Computed values

* Pt2MoS6 in C2/m: hybrid DFT (HSE06) magnetization M 0.22 μ_B/atom
* Fe₂PtPdNi₄ in P4/mmm, #123: DFT (r2SCAN) magnetization M 1.30 μ_B/atom